When a surface Hf atom (bonded to 6 O, and to Se of the adsorbate; 1.3 Å below the adsorbate-free surface's top heavy atom; one of 2 alike) beside reacted H2Se (split into HSe (on Hf) and H (on O)) on bare monoclinic HfO2(-111) (coverage 0.76 per nm²) is calculated with HSE06 ΔSCF on r²SCAN+rVV10 geometries (remark: its lab check passed, but had no case like this; its calibration, in a metal, may not carry over; other products may be lower; less sure for a transition metal in a compound), the binding energy E_b of the hafnium 4f7/2 level with respect to the vacuum level of the surface without adsorbates (calibrated to one measured line) is 21.54 eV.